Simulation summary

Formula	Case	Theory	Remark	Result
hydroxylated monoclinic HfO2(-111) slab carrying 2.3 bridging and 2.3 terminal OH groups per square nanometer	band of the umbrella of CH3 bonded to Si (2 modes per cell) at the reacting site after the step O-H* + SiMe2(NMe2)2 → O-SiMe2(NMe2)* + HNMe2, 1.3 nm² cell	r2SCAN+rVV10	such values missed their lab check in r2SCAN+rVV10; the product may have lower forms	harmonic wavenumber (intensity-weighted mean) 1260 cm-1; harmonic wavenumber with D in place of H 1003 cm-1
P42/nmc tetragonal Hf0.5Zr0.5O2, Y on 6.25% of cation sites, compensating O vacancies on 1.56% of O sites	clamped to the polar phase's (001) plane at -2% biaxial strain, in its own lowest orientation, one quasi-random Hf15Zr15Y2O63 cell	r2SCAN+rVV10	-	effective coordination number of O 3.5; mean bond length of O 2.150 Å
Cu substituting for Ta in amorphous Ta36Si14N50	mean over sites	DFT-r2SCAN	not checked against measurements; a learned potential made the glass; the glass settled further at some sites; only 1 site gave a value	substitution energy (against bulk Cu and bulk Ta) 1.51 eV
α-cristobalite SiO2(101) surface with 4.9 single silanol groups per nm²	O atom (bonded to C and Hf; accepting an H bond from O; one of 4 alike) of intact adsorbed Hf(OMe)4, coverage 0.61 per nm²	PBEsol ΔSCF on r2SCAN+rVV10 geometries	its lab check passed, but had no case like this	core-level O 1s binding energy (from the vacuum level of the adsorbate-free surface, calibrated to one measured line) 536.74 eV; core-level O 1s binding-energy shift (relative to the substrate's own line) -1.20 eV
isolated neutral Li–Pb atom pair	lowest electronic state found, head-on collision, by centre-of-mass energy	scalar-relativistic PBE0	not checked against measurements	distance of closest approach (at 300 eV) 0.566 Å; distance of closest approach (at 1000 eV) 0.3669 Å; distance of closest approach (at 3000 eV) 0.2284 Å
bare β-Si3N4(10-10)	surface N atom (bonded to 2 Si, and to Hf of the adsorbate; level with the adsorbate-free surface's top heavy atom; one of 2 alike) beside reacted HfCl4 (split into Cl2Hf (on N and Si) and 2 × Cl (on Si)), coverage 0.76 per nm²	r2SCAN ΔSCF on r2SCAN+rVV10 geometries	its lab check passed, but had no case like this; other products may be lower	core-level N 1s binding energy (from the vacuum level of the adsorbate-free surface, calibrated to one measured line) 403.09 eV; core-level N 1s binding-energy shift (relative to the substrate's own line) -0.42 eV; initial-state part of the N 1s shift (relative to the substrate's own line) -0.16 eV; final-state (screening) part of the N 1s shift (relative to the substrate's own line) -0.26 eV
diamond cubic elemental silicon	pair made of H at an interstitial site and a substitutional Pt atom, charge +1, atom: Si with 1 H at 1.75 Å, 3 Si at 2.32 to 2.37 Å and 1 Pt at 2.42 Å, 1.8 Å from the defect	PBEsol ΔSCF on r2SCAN geometries	such values missed their lab check; one k-point can split like atoms by about 0.3 eV; the frozen core may make Si's shifts 10 to 20% too large; less sure, as charge may have moved towards the hole	core-level Si 2p binding-energy shift (relative to the perfect crystal) 0.57 eV
the reaction SiF2I2* → SiFI2* + F* on Si-terminated tetragonal MoSi2(112)	-	rev-vdW-DF2	-	Si-F distance in the transition state (breaking bond) 1.87 Å; magnitude of the transition state's imaginary frequency (rigid slab) 125 cm-1; net Bader charge on the adsorbate in the transition state -0.65 e; zero-point correction to the forward barrier -0.05 eV